PtPdIr$_2$O$_8$ in Immm by DFT (PBEsol) (remark: doubtful: the cell and its end members may not have kept one structure) => mixing enthalpy with respect to Cmmm IrPdO$_4$ and Cmmm IrPtO$_4$ -3.367 meV per atom